H-terminated Ge(100)-(2×1) (one H per dimer atom), etch step (*Ge)2(*GeH)Ge• + CH2F2(g) → (*Ge)2(*GeH)GeF + CH2F(g) (the dangling bond taking F from CH2F2), computational cell spanning 1.28 nm² in the surface plane by r2SCAN+rVV10 → Ge-F distance at the transition state (a bond that the reaction forms) 2.04 Å, scissile F–C bond length in the transition structure 1.79 angstrom, lower bound on the imaginary frequency of the transition state 626 cm^-1